DFT results

Within OFR2, NiGa2S4 (C2/m) ([010] axis strained uniaxially by -1.5%) is found to have a net magnetization of 0.00 Bohr magnetons per atom. Zr2TiRh (P4/mmm) was studied in DFT (r2SCAN), where its ΔE_f equals -0.41 eV per atom. Within MS-B86bl, Mo2SSeTe2 (Pm) is found to have a mean density of states in a window of roughly ±0.2 eV centred on E_F of 0.238 states/eV per atom. Within SevenNet-0+D3(BJ) (machine-learned potential), BaRhAsO6 (P312) is found to have a modulus of rigidity (Hill average) of 32.59 GPa, a modulus of elasticity (Hill average) of 87.49 GPa, an elastic stiffness constant C11 of 160.4 GPa, an elastic stiffness constant C12 of 93.69 GPa, an elastic stiffness constant C13 of 58.01 GPa and an elastic stiffness constant C33 of 116.4 GPa. Within DFT-PBEsol, TaNb2Si2 (P4/mbm) is found to have a ρ(300 K) of 46.3 uOhm cm. Within PET-OMAD-S (machine-learned potential), K2TlGaSe6 (Cm) is found to have a Debye characteristic temperature from elastic data of 147.4 K. CsBrF2 (R-3m) (under biaxial strain of -0.75% in the (0001) plane) was studied in vdW-DF-C09, where its cell volume per atom equals 22.1 Å³/atom. Ba2PoTe (P4/mmm) was studied in LDA (VWN) (remark: doubtful: it includes the strain energy of another functional's geometry), where its mixing enthalpy with respect to Fm-3m BaPo and Fm-3m BaTe equals 3.933 meV per atom. Cu2HgSnTe4 (I-42m) was studied in HSEsol, where its computed VBM–CBM gap equals 0.28 eV. Ga4PAs2Sb (I-4) was studied in hybrid DFT (HSE06), where its cell volume per atom equals 23.6 Å³/atom. Within N12, MgFe2O3 (C2/m) (at 4.5 GPa) (remark: not the ground state) is found to have a cell volume per atom of 9.0 Å³/atom. Within DFT-PBEsol, Ge4SSe3 (R-3m) is found to have a mass per unit volume of 5.569 g/cm^3, an average nearest-neighbour interatomic distance of 2.743 Å, a length of lattice vector a of 3.894 Å, a unit cell dimension c of 38.11 Å and an average distance from the Ge site to its 6 nearest neighbors of 2.753 Å. Within hybrid DFT (HSE06), HfZr2TiO8 (I-42m) (under biaxial strain of +1% in the (001) plane) is found to have a length of lattice vector a of 5.071 Å, a unit cell dimension c of 10.35 Å, a mass per unit volume of 6.696 g/cm^3, an average nearest-neighbour interatomic distance of 1.981 Å, a smallest first-neighbour distance of hafnium of 2.194 Å and a longest Hf bond length in the first coordination shell of 2.207 Å. Within DFT-PBEsol, KNaSrSn (F-43m) is found to have a m_e* of 0.24 m0. Within DFT (r2SCAN), H2HgF4 (C2/m) (pressure: 3 GPa) is found to have a computed E_g^dir of 3.061 eV. Within hybrid DFT (HSE06), ordered In0.625Ga0.375As (R3m) is found to have a ΔE_f of -0.37 eV per atom.